compound & space group & case & functional & remark & mean electron mass [m_e] \\
\hline
Mg3ZnS3Te & Pm & - & HLE17 & - & 0.28 \\
BaSrNi2O6 & P-6m2 & - & r2SCAN+rVV10 & - & 1.42 \\
BiSF & Pnma & two-dimensional (2D) nanosheet, number of layers: 1 & r2SCAN+D3(BJ) & - & 0.34 \\
Al$_2$PAs & I$\bar{4}$2d & - & HLE16 & doubtful & 0.43 \\
Rb$_2$CaZn$_2$Se$_2$S$_2$ & Cm & - & LDA & - & 0.22 \\
Ag$_2$BiSbO$_2$S$_2$ & Imma & - & r2SCAN+D3(BJ) & - & 0.30 \\
SbTeCl & P3m1 & two-dimensional (2D) nanosheet, number of layers: 1 & r2SCAN+D3(BJ) & - & 0.15 \\
Bi2OSF2 & Pmc21 & - & vdW-DF3-opt2 & doubtful & 0.67 \\
GaTaO$_4$ & I4$_1$md & - & HSE06 & - & 0.85 \\
Al$_3$As$_2$Sb & P6$_3$mc & - & r2SCAN & doubtful & 0.36 \\
In$_2$Te$_5$ & C2/m & - & r2SCAN+D3(BJ) & - & 0.31 \\
Tl$_2$SnFCl$_5$ & I4mm & - & PBEsol & - & 0.49 \\
Pb4SnS2Se3 & Cm & - & r2SCAN & doubtful & 0.14 \\
As$_2$OSe$_2$ & C2/m & - & r2SCAN+rVV10 & - & 0.42 \\
PbAl2TiO6 & C2/c & - & HSEsol+SOC & doubtful & 1.59 \\
BiSb$_5$Se$_6$Te$_3$ & Cm & - & HSE06+D3(BJ) & - & 0.12 \\
Cd2SnSe2S2 & P1 & - & PBEsol & - & 0.12 \\
Al$_2$BPAs$_2$ & P3m1 & - & r2SCAN-L & - & 0.18 \\
orthorhombic perovskite MgTiO$_3$ & Pnma & - & PBEsol & - & 0.90 \\
HfSnGe$_2$O$_8$ & Cmmm & - & vdW-DF3-opt2 & - & 0.28 \\
NH4At & P-43m & - & LDA & - & 1.46 \\
In$_2$TeSe & Cm & two-dimensional (2D) nanosheet, 4-layer-thick film & r2SCAN+D3(BJ) & - & 0.26 \\
BeAg2Cl4 & I-42m & - & M06-SX & doubtful: it relaxed to a cell whose proportions differ from the given one's by over 8% & 0.39 \\
LiBa$_2$AlS$_4$ & P2$_1$/m & - & r2SCAN & - & 0.50 \\